Calculated properties

| Compound | Theory | Remark | low-frequency dielectric constant |
|---|---|---|---|
| non-crystalline SiAlON (29.7 at.% Si, 5.7 at.% Al, 58.2 at.% O and 6.5 at.% N) | r²SCAN | a learned potential made the glass | 4.464 |
| amorphous Nb63Ti37 oxide | r²SCAN | a learned potential made the glass | 26.343 |
| non-crystalline silicon boron oxide (B/(Si+B) = 0.26) | r²SCAN | a learned potential made the glass | 3.732 |
| non-crystalline Se-Sb-Ge (39 at.% Sb and 21 at.% Ge, balance Se) | r²SCAN | a learned potential made the glass | 25.853 |
| non-crystalline gallium zinc oxide (Zn/(Ga+Zn) = 0.35) | r²SCAN | a learned potential made the glass | 12.319 |
| non-crystalline aluminum titanium oxide (Al₀.₇₇Ti₀.₂₃O₁.₆₁₅) | r²SCAN | a learned potential made the glass | 12.196 |
| non-crystalline indium gallium germanium oxide (Ga/(In+Ga+Ge) = 0.23, Ge/(In+Ga+Ge) = 0.12) | r²SCAN | a learned potential made the glass | 14.315 |
| non-crystalline tin silicon zinc oxide (Sn₀.₇₉Si₀.₁₃Zn₀.₀₈O₁.₉₂) | r²SCAN | a learned potential made the glass | 13.672 |
| non-crystalline hafnium tantalum oxide (Ta/(Hf+Ta) = 0.27) | r²SCAN | a learned potential made the glass | 20.127 |
| non-crystalline SiCaON (27.2 at.% Si, 14 at.% Ca, 39.4 at.% O and 19.4 at.% N) | r²SCAN | a learned potential made the glass | 8.692 |
| non-crystalline niobium tellurium oxide (Nb/(Nb+Te) = 0.45) | r²SCAN | a learned potential made the glass | 28.092 |
| amorphous Ta79La21 oxide | r²SCAN | a learned potential made the glass | 19.153 |